First-principles data

According to transition-state theory on HSE06-D3(BJ)//r2SCAN+rVV10, MoO2Br2 adsorbed on amorphous HfO₂ with 6.7 OH/nm² (A = 1.19 nm² per cell) (remark: not checked against measurements; one patch of a glass that a learned potential made) has an Arrhenius activation energy of molecular desorption at 250 °C of 1.94 eV, a log10 of the rate coefficient for molecular desorption in s⁻¹ at 150 °C of -4.8, a log10 of the rate coefficient for molecular desorption in s⁻¹ at 250 °C of -0.3, a log10 of the rate coefficient for molecular desorption in s⁻¹ at 350 °C of 2.7 and a log10 of the rate coefficient for molecular desorption in s⁻¹ at 450 °C of 4.8.

According to r2SCAN+rVV10//rev-vdW-DF2, O₂* dissociation to 2 O* on Cp/Rh(111) at 1.3 Cp/nm² (in-plane cell area 1.57 nm²) (remark: the same calculation in rev-vdW-DF2 missed its lab check on clean surfaces' barriers; any barrier to entering the layer is left out; the slab's lower magnetic state isn't used) has an apparent activation barrier, referenced to the gas-phase reactant of -1.72 eV.

At the ωB97X-D3(BJ) level, the gas-phase reaction MoCl5 + Si(OH)(NH2)3 → Mo(OSi(NH2)3)Cl4 + HCl (second reactant: a molecular model of a silanol on nitride; surface modeled: silicon nitride) shows a ΔS_rxn at 298 K and 1 bar of -19.9 J/(mol K) and a zero-point vibrational energy contribution to the heat of reaction of -12.4 kJ mol⁻¹.

According to PBEsol (partly with r2SCAN force constants) + T-matrix and Boltzmann transport, C on P's site in zinc-blende GaP (space group F-43m) (charge -1, no free-carrier scattering) (remark: the same calculation in r2SCAN missed its lab check on dopants that give free carriers; the defect's scattering is probably a little low) has a critical defect density nc for a 10% loss of lattice thermal conductivity (LTC) at 300 K of 2.5e+19 per cm³ and a critical defect density nc for a 50% loss of lattice thermal conductivity (LTC) at 300 K of 3.9e+20 per cm³.

According to transition-state theory on r2SCAN+rVV10 (no better than guessing on published processes), the initial uptake of Mo(CO)6 with no inhibitor on Cu2O(100) with 5.6 bridging OH per nm² (a model of copper's native oxide) versus amorphous SiO2 with 4.1 OH per nm² (precursor at 10 Pa) (remark: this method missed its lab check on sticking probabilities; first steps on ideal surfaces, not a film's selectivity; one patch of a glass that a learned potential made; the slab has a lower form; this approach missed its lab check on selectivity) has a decimal log of the ratio of uptake rates on oxidized Cu and on SiO₂ at 150 °C of 0.2, a decimal log of the ratio of uptake rates on oxidized Cu and on SiO₂ at 250 °C of 0.1 and a decimal log of the ratio of uptake rates on oxidized Cu and on SiO₂ at 350 °C of 0.0.

According to scalar-relativistic ωB97M-V, an isolated S⁰–Ti⁰ atom pair (lowest-energy electronic solution found, head-on encounter, energy as ECM) (remark: not checked against measurements) has a r_min at 1 eV of 1.586 Å, a r_min at 3 eV of 1.527 Å, a r_min at 10 eV of 1.391 Å, a r_min at 30 eV of 1.189 Å, a r_min at 100 eV of 0.927 Å and a r_min at 300 eV of 0.699 Å.

According to PBEsol + Boltzmann transport with a constant mean free path, LuNi₂B₂C (space group I4/mmm, #139) (r2SCAN-relaxed structure) (remark: the same calculation in r2SCAN missed its lab check) has an effective carrier density derived from the magnitude of the averaged Hall coefficient at 295 K of 2.22 ×10²² cm⁻³ and a μH/λ at 295 K (mean free path λ in nm) of 2.86 cm²/Vs.

According to DFT (r2SCAN), interstitial O paired with F substituting for Cu in Cu (space group Fm3̄m, #225) (separated by 2.73 Å, 2 host atoms adjacent to both, 6 Cu around O, 108-site supercell) (remark: not checked against measurements; the interaction reaches far, so further shells and periodic images may matter) has a binding energy of the complex (positive if association is favoured) of 0.368 eV.